First-principles data

compound, symmetry, system, method, result
Ag4CO6Si, Pm, -, HSE06 hybrid DFT, computed bandgap 1.33 eV
intermetallic PtAg15, P-6m2, "neutral Ag-site vacancy (V_Ag) (site 4 of 5), cell size N_atoms = 32", DFT (PBEsol), mean radial displacement of the defect's first coordination shell (positive outward) -0.019 Å; greatest distance moved by any host atom 0.061 Å